Calculated properties

We ran r²SCAN+rVV10 on the etch step (*O)3Si(OCH3) + HCl(g) → (*O)3SiCl + CH3OH(g) (HCl replacing OCH3) on α-cristobalite SiO2(101) with 4.9 OCH3 per nm² (simulation box with 1.63 nm² in-plane area) and found that its change in zero-point energy from the adsorbed reactant to the transition state is 0.10 eV, its ZPE correction to the transition-state energy relative to the separated reactants is 0.15 eV, its zero-point vibrational energy (ZPVE) correction to the pre-reaction adsorption energy is 0.06 eV and its ZPE contribution to the overall reaction energy (reactants and products both separated) is 0.08 eV.
When the reaction Ge-H* + AlCl3 → Ge-AlCl2* + HCl (ligand exchange on a hydrogen-ended surface) on Ge(100)-2×1 with both atoms of every dimer capped by a single H (slab model with a 1.28 nm² lateral cell) is calculated with r²SCAN+rVV10 (remark: other bonds change too), the difference in zero-point energy between the transition state and the adsorbed state is -0.12 eV, the zero-point energy correction to the transition-state energy relative to the separated reactants is -0.10 eV and the ΔE_ZPE of the overall reaction, from separated reactants to separated products is -0.04 eV.